Simulation summary

crystal; symmetry; case; method; result; observed
ZrSeTe; P3m1; neutral H interstitial, 27-atom cell, from the pure elements; DFT (LDA); formation energy E_f 0.19 eV; -
lautite (CuAsS); -; (100) slab, 22.5 Å slab; BLYP; EA 4.01 eV; -
TaNbCr4; No. 216; substitutional Zr impurity at the Ta site, 1 of 4 replaced; DFT-PBEsol; "length of lattice vector a 6.884 Å; mean distance between the dopant and its 16 nearest neighbours 2.904 Å; relative change in volume per atom 1.047 %"; -
Y3AlO6; R3; Zn substituting for Al, 1 in 4; DFT-PBEsol; "total spin magnetic moment of the cell 0.999 Bohr magnetons; largest atomic spin magnetic moment 0.112 Bohr magnetons"; -
Na2FeCdAs2; No. 115; (001) slab, 7.2 Å slab; DFT-PBEsol; net magnetic moment μ 0.59 μB/atom; -
beta-GaSe; No. 194; two-dimensional (2D) nanosheet, 2-layer slab; PBE+D3(BJ); EA 3.95 eV; GaSe (phase not stated): electron affinity 3.35 eV
Ti7NbC4; No. 160; substitutional Cl impurity at the C site (next to 1 Nb and 5 Ti), 25% Cl doping; DFT-PBE; "unit-cell parameter c 15.32 Å; mean distance between the dopant and its 6 nearest neighbours 2.370 Å; relative change in volume per atom 5.561 %"; -
Sc6AlInN8; No. 6; -; B3LYP; theoretical Eg 2.11 eV; -